DFT results

crystal & case & method & remark & result \\
\hline
O-doped AlAs (F-43m, 3.4×10²⁰ cm⁻³, 1.56% of As sites substituted) & neutral impurities periodically arranged on sites of 3m symmetry, undoped crystal's r2SCAN cell dimensions, no spin-orbit interaction & r2SCAN meta-GGA & not checked against measurements & calculated mean energy of the minority-spin in-gap impurity band above the valence band maximum 1.76 eV; calculated lowest energy of the in-gap impurity band in the minority-spin channel with respect to the valence band edge 1.41 eV; calculated top of the minority-spin in-gap impurity band relative to the VBM 1.88 eV; band filling of the minority-spin impurity states in the gap 0.0 %; projection of the spin-down (minority) in-gap impurity band onto the O atom 11 %; total projected weight on O's neighbors of the in-gap impurity states in the minority spin channel 30 % \\
Cd-doped SiGe (F-43m, 7.3×10²⁰ cm⁻³, 3.12% of Si sites substituted) & ordered alloy, neutral dopants in a periodic supercell, undoped r2SCAN lattice parameters, without SOC & TASK on r2SCAN geometries & not checked against measurements; its carriers are neither clearly free nor bound; the valence band edge is ill-defined & calculated mean energy of the minority-spin in-gap impurity band above the valence band maximum 0.13 eV; calculated lowest energy of the in-gap impurity band in the minority-spin channel with respect to the valence band edge -0.06 eV; calculated top of the minority-spin in-gap impurity band relative to the VBM 0.39 eV; band filling of the minority-spin impurity states in the gap 26 %; projection of the spin-down (minority) in-gap impurity band onto the Cd atom 12 %; total projected weight on Cd's neighbors of the in-gap impurity states in the minority spin channel 29 % \\
SiGe (F-43m) with Cd on 1.56% of the Ge sites (3.7×10²⁰ cm⁻³) & ordered alloy, periodic array of neutral dopants, at the undoped r2SCAN lattice, no spin-orbit coupling & LAK on r2SCAN geometries & not checked against measurements; its carriers are neither clearly free nor bound; the valence band edge is ill-defined & calculated mean energy of the minority-spin in-gap impurity band above the valence band maximum 0.20 eV; calculated lowest energy of the in-gap impurity band in the minority-spin channel with respect to the valence band edge 0.03 eV; calculated top of the minority-spin in-gap impurity band relative to the VBM 0.38 eV; band filling of the minority-spin impurity states in the gap 19 %; projection of the spin-down (minority) in-gap impurity band onto the Cd atom 16 %; total projected weight on Cd's neighbors of the in-gap impurity states in the minority spin channel 25 % \\
N-doped SiGe (F-43m, 2.2×10²⁰ cm⁻³, 0.926% of Ge sites substituted) & alloy with chemical order, periodic uncharged dopants, r2SCAN-optimized lattice of the undoped material, site-symmetry group 3m, spin-orbit effects ignored & TASK on r2SCAN geometries & not checked against measurements & calculated mean energy of the minority-spin in-gap impurity band above the valence band maximum 1.01 eV; calculated lowest energy of the in-gap impurity band in the minority-spin channel with respect to the valence band edge 0.86 eV; calculated top of the minority-spin in-gap impurity band relative to the VBM 1.04 eV; band filling of the minority-spin impurity states in the gap 0.0 %; projection of the spin-down (minority) in-gap impurity band onto the N atom 9 %; total projected weight on N's neighbors of the in-gap impurity states in the minority spin channel 30 % \\